Computed values

compound & space group & method & r2SCAN-calculated gap including spin-orbit effects [eV] \\
\hline
Ba5As4 & Cmce & r²SCAN + SOC & 0.82 \\